Task: estimate the hybrid DFT (HSE06) result for the H–vacancy complex (Hᵢ–v_{N}) in h-boron nitride (S = 1/2 center of roughly Cs symmetry in charge state -1, lattice constants from experiment).
Answer: net spin magnetization summed over all B sites 0.86 electrons, net spin magnetization summed over all H sites 0.04 electrons and net spin magnetization summed over all N sites 0.10 electrons

Task: estimate the r2SCAN on HSE06 geometries result for interstitial B in 4H-SiC in P63mc (4H polytype, charge +2, spin 1/2, about C3v symmetry).
Answer: net spin magnetization summed over all B sites 0.44 electrons, net spin magnetization summed over all C sites 0.31 electrons and net spin magnetization summed over all Si sites 0.25 electrons

Q: What does PBEsol on HSE06 geometries give for the N–B complex (N_{O}–B_{Si}) in alpha-quartz silica in P3₂21 (q = +1, S = 1/2, approximately C1 symmetry)?
A: The net spin magnetization summed over all B sites is 0.00 electrons, the net spin magnetization summed over all N sites is 0.60 electrons, the net spin magnetization summed over all O sites is 0.39 electrons and the net spin magnetization summed over all Si sites is 0.01 electrons.

Task: estimate the r2SCAN on HSE06 geometries result for B in an interstitial position in zinc blende SiGe in F-43m (ordered alloy, q = 0, S = 1/2, near-Cs symmetry) (remark: this charge is never the stable one).
Answer: net spin magnetization summed over all B sites 0.02 electrons, net spin magnetization summed over all Ge sites 0.67 electrons and net spin magnetization summed over all Si sites 0.32 electrons